{"formula": "monoclinic gallium sesquioxide", "case": "W substituting for Ga (W_Ga), on the octahedral Ga site, q = +2, 1 unpaired e⁻, free-carrier scattering neglected, Nd = 1×10²⁰ cm⁻³", "xc": "r2SCAN + T-matrix and Boltzmann transport", "remark": "this method missed its lab check on dopants that give free carriers; leaves out scattering by the defect's spin or reorientation", "mean phonon-defect scattering rate at 1.5 THz (mass perturbation only) [ns⁻¹]": 1.7, "mean phonon-defect scattering rate at 2 THz (mass perturbation only) [ns⁻¹]": 9.6, "mean phonon-defect scattering rate at 3 THz (mass perturbation only) [ns⁻¹]": 82, "mean phonon-defect scattering rate at 4 THz (mass perturbation only) [ns⁻¹]": 53, "mean phonon-defect scattering rate at 6 THz (mass perturbation only) [ns⁻¹]": 26}
{"formula": "AlN:Ga,Gd (8.33 and 8.33 cat%, respectively), layered hexagonal structure with the layers fixed flat", "case": "fully relaxed, single Al40Ga4Gd4N48 SQS", "xc": "r2SCAN+rVV10", "effective coordination number of N": 4.3, "mean interatomic distance from N to its bonded neighbors [angstrom]": 1.965}
{"formula": "elemental silicon (Si)", "case": "Si–Bi defect pair (Si_i–Bi_Si), charge 0, spin 1/2, about Cs symmetry, nucleus: Si with 4 Si at 2.33 to 2.37 Å, 5.27 Å from the atom with the most spin, mean of 2 alike", "xc": "r2SCAN on HSE06 geometries", "Voronoi atomic spin population ρ [electrons]": 0.015}
{"formula": "bare Ag(111) following nitrogen adsorption, 10.4 × 10¹⁴ cm⁻² N added", "case": "cell area 0.86 nm²", "xc": "r2SCAN+rVV10", "remark": "a rebuilt layer, which a real surface needn't reach", "average Bader charge of added N bonded to 6 Ag, at least one of which lies more than 0.6 Å above it [e]": -1.08, "⟨d(N–Ag)⟩ for added N with 6-fold Ag coordination and at least one bonded Ag more than 0.6 Å above it [angstrom]": 2.146}